Calculations on Li$_2$Ba$_7$Cd$_2$P$_{12}$O$_{40}$ [#2] with MACE-MPA-0 (machine-learned potential) yield a mean atomic volume of 15 A^3/atom. With HSE06, we obtain for Nb$_3$Pd$_4$Si$_4$ [#71] a mean atomic volume of 15 A^3/atom.